First-principles data

With r2SCAN+rVV10, we obtain for BaSn<sub>2</sub>S<sub>5</sub> (Pccn) a shortest Sn–S distance of 2.44 Å and a shortest Ba–S distance of 3.20 Å.
With PBEsol+SOC, we obtain for Y<sub>3</sub>HfN<sub>4</sub> (Cmmm) an electrical resistivity at 300 K of 14.0 micro-ohm cm.
With r2SCAN+U and HSE06, we obtain for Sr<sub>3</sub>MgCoO<sub>6</sub> (C2/c) a highest infrared-active longitudinal optical mode frequency of 639 cm-1.
With r2SCAN meta-GGA, we obtain for GaAl<sub>3</sub>N<sub>4</sub> (Pmn2<sub>1</sub>) a band center of the strongest IR absorption of 600 cm-1, an absolute infrared intensity of the most intense band of 2301 km/mol, a total infrared intensity of 8108 km/mol and a highest infrared-active longitudinal optical mode frequency of 888 cm-1.
Calculations on Cu<sub>2</sub>HgSiS<sub>4</sub> (I-42m) (at T = 300 K) with r2SCAN meta-GGA yield a median free path ℓ of the phonons that carry heat of 40 nm, a v<sub>median</sub> of heat-carrying phonons of 1.7 km/s and a median relaxation time τ of the heat carriers of 19 ps.
With r2SCAN meta-GGA, we obtain for SnGeSiO<sub>6</sub> (P312) a refractive index for light polarized perpendicular to the c axis of 1.971 and an index of refraction for c-polarized light of 1.938.
Calculations on Ba<sub>2</sub>ZnPN (P2<sub>1</sub>/m) with r2SCAN+rVV10 yield a pressure derivative of the highest mode frequency of 6.6 cm-1/GPa, a mode Grüneisen parameter γ of the highest optical phonon of 0.60, a minimum of −∂ln ω<sub>i</sub>/∂ln V over modes with ω<sub>i</sub> ≥ 50 cm-1 of 0.0 and a bulk modulus (K) of 50 GPa.
With r2SCAN meta-GGA, we obtain for rubidium beryllium fluoroborate (R-3c) a band center of the strongest IR absorption of 1306 cm-1, an absolute infrared intensity of the most intense band of 2035 km/mol, a total infrared intensity of 5538 km/mol and a highest infrared-active longitudinal optical mode frequency of 1398 cm-1.